Calculated properties

Within ωB97M-V//r2SCAN+rVV10, the reaction OH* + Hhfac → hfac* + H2O (Hhfac = hexafluoroacetylacetone (enol)) on a-SiO2 with a surface OH coverage of 4.1 per nm² (1.45 nm² supercell) (remark: r2SCAN+rVV10 missed its lab check on barriers; one patch of a glass that a learned potential made; the slab has a lower form) is found to have an energy barrier with respect to the adsorbed state of 1.27 eV and a transition-state energy relative to the separated reactants of 0.36 eV.
The Se_N defect in wurtzite aluminium nitride (P63mc) (direction-averaged, q = +1, n_def = 1e20 cm⁻³, carrier-phonon scattering not included) was studied in HSE06 (partly with r2SCAN force constants) + T-matrix and Boltzmann transport (remark: the same calculation in r2SCAN missed its lab check on dopants that give free carriers; the defect's scattering is probably a little low), where its κL (300 K, boundary MFP 20 nm) equals 27.1 W/(m K), its κL (300 K, boundary MFP 100 nm) equals 52.8 W/(m K) and its κL (300 K, boundary MFP 1000 nm) equals 81.7 W/(m K).
Within r2SCAN+rVV10, a tetragonal P4mm KNbO3(001) slab between two Ir-terminated IrAl(001) contacts held at the same potential (film: 17 cation layers, termination: KO, electrodes: IrAl (CsCl prototype) strained to the film, model: abrupt single-domain) (remark: the same calculation in HSE06 missed its lab check; the electrode is strained by up to 6.1%; sensitive to the k-mesh; carriers spilled into the film in r2SCAN+rVV10, so barriers and fields reflect a pinned band edge, not the interface) is found to have a conduction-band offset from the electrode Fermi level (P away from the interface) of 0.51 eV, a conduction-band offset from the electrode Fermi level (P toward the interface) of -0.30 eV, an EF − EV at the interface that the polarisation points away from of 1.47 eV and a hole barrier height for polarization directed toward the interface of 2.27 eV.
Within DFT (PBEsol), the H_i defect in cubic boron monoarsenide (in the lowest-lying minimum on its diffusion path) (remark: not checked against measurements) is found to have a lowest principal value of the force dipole tensor at defect charge q = -1, Fermi level at the top of the valence band (positive when it dilates the crystal) of 3.2 eV, a P2 (principal elastic dipole components ordered P1 ≤ P2 ≤ P3, positive = expansive), q = -1, EF = E_VBM of 3.2 eV and a maximum eigenvalue of the elastic dipole tensor Pij for q = -1 and EF = E_VBM (positive = expansive) of 8.3 eV.
the reaction acac* + O* → CH3C(O)CHC(CH2)O* + OH* on Cu(111) (acac: acetylacetonate) was studied in harmonic transition-state theory on rev-vdW-DF2 (remark: this method missed its lab check on barriers), where its log10 of the reverse rate constant in s⁻¹ at 300 °C, per site at unit coverages equals 8.2.
N on O's site next to a vacancy of O in HfSiO4 (I41/amd) (charge +2, spin 1/2, about Cs symmetry, nucleus: N with 1 Si at 1.77 Å and 2 Hf at 2.20 to 2.26 Å, part of the defect and with the most spin) was studied in DD-PBE0 on HSE06 geometries, where its ¹⁴N Fermi contact hyperfine constant equals 26.4 MHz, its ¹⁴N anisotropic hyperfine constant b (A∥ = a + 2b) equals 39.6 MHz, its CQ(¹⁴N) equals 5.31 MHz and its site spin magnetisation (Voronoi-cell integration) equals 0.874 electrons.
oxygen-deficient Ca-doped rutile TiO2 (1 Ti-site Ca and 1 O vacancy in 8 f.u.) (lowest-energy configuration found, relaxed to zero stress, space group Cm, parent rutile axes with a ≤ b) was studied in PBEsol on r2SCAN+rVV10 geometries (remark: not checked against measurements), where its average BEC of O along a equals -2.60 e, its average Born dynamical charge of O along b equals -2.60 e and its avg. O Born effective charge (BEC, cc component) equals -2.99 e.
a bilayer of WSSe (S-W-Se from the bottom) on MoSSe (Se-Mo-S from the bottom) sliding from AbA BaB to AbA CbC stacking (sites lettered from the bottom, anions in capitals, strained to a common lattice) was studied in r2SCAN+rVV10 (remark: not checked against measurements), where its 2D switchable OOP polarization (half the absolute change in dipole moment per area) equals 0.010 pC/m, its binding energy between AbA BaB-stacked layers equals 21.60 meV Å⁻², its interlayer sliding barrier starting from the AbA BaB configuration equals 19.19 meV per unit cell, its sliding barrier per area (initial stacking AbA BaB) equals 2.116 meV Å⁻², its activation energy for interlayer sliding from AbA CbC stacking equals 8.18 meV per unit cell and its max. interlayer shear stress (initial stacking AbA BaB) equals 494 MPa.
Within r2SCAN molecular dynamics, the recoil ejection of Cl from the surface of Cl-modified (100) Si (2×1 reconstruction, starting termination of 1 OH + 1 H per dimer, OH on one side of the row only, 2.5 Cl-for-OH substitutions per nm²) (Cl atom 0.16 Å below the topmost atom, with 1 Cl-Si bond to the surface, 5.048 eV recoil along the outward surface normal, 1.18 nm² cell, 0 K, single trajectory) is found to have a perpendicular kinetic energy E⊥ of Cl at 10.3 fs of 4.09 eV, a perpendicular kinetic energy E⊥ of Cl at 22.3 fs of 2.79 eV, a perpendicular kinetic energy E⊥ of Cl at 35.8 fs of 1.80 eV, a perpendicular kinetic energy E⊥ of Cl at 55.3 fs of 1.01 eV and a perpendicular kinetic energy E⊥ of Cl at 77.8 fs of 0.68 eV.
one In atom on free-standing monolayer h-BN with a single B vacancy, at 2% biaxial tension (where it lands, in a periodic sheet of 71 atoms) was studied in HSE06+rVV10 on r2SCAN+rVV10 geometries, where its highest occupied level relative to vacuum on the atom side equals -6.18 eV and its E_LUMO − E_vac (atom side) equals -3.32 eV.
The Zn_Hf defect in hafnium zirconate (Pc) (polar orthorhombic phase, Hf and Zr in alternate (001) planes, charge -2, atom: O with 1 Zn at 2.10 Å, 2 Zr at 2.13 to 2.22 Å and 1 Hf at 2.21 Å, 2.1 Å from the defect) was studied in DFT (r2SCAN), where its ground-state partial charge on oxygen from Bader analysis equals -1.32 e and its Δq_Bader(O) relative to the pristine bulk equals 0.02 e.
the dissociation of SiCl(NH2)3 into Si(NH2)3 and Cl in the gas phase was studied in ωB97M-V//ωB97X-D3(BJ) (remark: not checked against measurements), where its dissociation energy at 0 K equals 5.20 eV.
Within ωB97X-D3(BJ), the vapor-phase reaction of Rh(acac)(CO) with CH3OH to form the oxidative-addition product RhH(CH3O)(acac)(CO) (acac: acetylacetonate) is found to have a Hirshfeld partial charge on the Rh atom of the first reactant of 0.26 e, a length of the reacting O–H bond in the second reactant of 0.96 Å, a MBO(O–H) for the reacting bond in the second reactant of 0.98 and a q(O) (Hirshfeld, second reactant) of -0.26 e.
Within PBEsol ΔSCF on r2SCAN+rVV10 geometries, a C atom (in C2H6Al; bonded to 3 H and Al; one of 2 alike) of reacted AlMe3 (split into C2H6Al (on O) and CH3 (on Ga)) on amorphous InGaZnO4 surface at a coverage of 6.9 OH per nm² (0.86 nm⁻² coverage) (remark: its lab check passed, but had no case like this; one small patch, and a learned potential made the glass; the surface is metastable, as it has a lower form; other products may be lower) is found to have a C 1s core-level binding energy (CLBE, from the surface's pre-adsorption vacuum level, aligned to one measured peak) of 288.24 eV.
P on Ag's site in Ag (Fm-3m) was studied in RPBE (remark: the same calculation in PBEsol missed its lab check), where its relaxation volume equals -3.1 Å^3, its slope of the defect formation energy versus biaxial strain in the (111) plane (tensile positive) equals 17 meV/% and its ∂E_form/∂ε for [100] uniaxial loading with free lateral relaxation, tensile strain positive equals 2 meV/%.
Within DFT (r2SCAN), a Cl_C-Si_C pair in 4H-carborundum (4H polytype, +3 charge state, C1 symmetry) is found to have an average Si–Si bond length over 4 bonds to the defect Si of 2.141 Å and a net μ_spin of 0 μB.
Within B2GP-PLYP-D3(BJ)//ωB97X-D3(BJ), the reaction SiF2Cl2(g) + e⁻ → SiFCl2⁺(g) + F(g) + 2e⁻ (remark: not checked against measurements) is found to have an Eth (thermochemical, 0 K) of 14.82 eV.
dissociative ionization of gaseous AlF(OH)2 into Al(OH)2 + F⁺ + 2 e⁻ by electron impact was studied in r2SCAN-D4//ωB97X-D3(BJ) (remark: not checked against measurements), where its Eth (thermochemical, 0 K) equals 24.11 eV.
Within HSE06 on r2SCAN+rVV10 geometries, AlN:Nd (25 cat%), layered hexagonal structure with the layers fixed flat (stress-free, Al36Nd12N48 SQS supercell, one configuration) (remark: this method missed its lab check; 4f levels left out) is found to have a calculated energy band gap (counting any defect levels) of 2.37 eV.
Within PBEsol on rescaled r2SCAN geometries, a freestanding 0.44-nm-diameter nanowire oriented along the [111] direction of IrAl (Pm-3m) (6-atom Al3Ir3 repeat unit, axial transport at 300 K) (remark: not checked against measurements) is found to have a Sharvin conductance at a Fermi-level offset of -0.2 eV of 2.32 G₀, a Sharvin conductance at a Fermi-level offset of -0.1 eV of 2.40 G₀, a Sharvin conductance at a Fermi-level offset of +0.1 eV of 2.96 G₀ and a Sharvin conductance at a Fermi-level offset of +0.2 eV of 2.46 G₀.
Within rev-vdW-DF2, the reaction Ir(acac)* + O* → Ir(CH3C(O)CC(CH3)O)* + OH* on Ir(211) (acac: acetylacetonate) (remark: this method puts whole depositions too far uphill) is found to have a ΔE_rxn (species adsorbed separately) of -0.06 eV.
The positive Frank partial dislocation in zinc(II) selenide (F-43m) (partial with b = 1/3⟨111⟩ bounding a (111) stacking fault, ξ ∥ ⟨110⟩, lowest-energy core of those found, dipole supercell with cores 20 Å apart) was studied in HSE06 on r2SCAN geometries (remark: this method missed its lab check), where its highest occupied level relative to the bulk VBM, over both cores (bulk band gap 2.42 eV) equals 0.64 eV and its E_LUMO − E_VBM(bulk), lowest over both cores (bulk Eg = 2.42 eV) equals 2.22 eV.
Within HISS, N on O's site in amorphous In-Ga oxide (In:Ga = 1:2) (at an O site originally bonded to Ga at 1.85 Å, In at 2.12 Å, In at 2.19 Å, Ga at 2.21 Å) (remark: a learned potential made the glass; not checked against measurements, and a related check on crystals missed; a single hole may be bound too weakly; one site in one model; a lower form of another sort isn't counted) is found to have an effective Hubbard correlation energy U of the defect of -3.10 eV.
Within hybrid DFT (HSE06), F on O's site in amorphous In-Ga-Zn oxide (In:Ga:Zn = 1:2:1) (at an O site originally bonded to Ga at 1.83 Å, Zn at 1.91 Å, Ga at 1.97 Å) (remark: a learned potential made the glass; not checked against measurements; one site in one model; may include the glass's own relaxation; the ion has left its site, so it's more like an interstitial near a neutral vacancy) is found to have a (+/-) CTL below the CBM of -0.42 eV.